Calculated properties

NbW₂S₄Te₂ in #8
functional: rVV10
DOS within ~0.2 eV of EF: 0.417 states/eV per atom

Sc6GeTe5 in C2/m, (010) surface, 18.3 Å film
functional: DFT (PBEsol)
DOS within ~0.2 eV of EF: 0.670 states/eV per atom

L21 ThAu₂In, (110) surface plane, film thickness 12.5 Å
functional: DFT (PBEsol)
DOS within ~0.2 eV of EF: 0.584 states/eV per atom

Cs3K2AgSb2 in R-3m
functional: r2SCAN+SOC
remark: doubtful: it includes the strain energy of another functional's geometry
enthalpy of formation: -0.56 eV atom⁻¹